Computed values

Crystal  Theory  Calculated direct gap E_g,dir [eV]
L-antimony(III) oxyfluoride  HSE06@PBE  4.550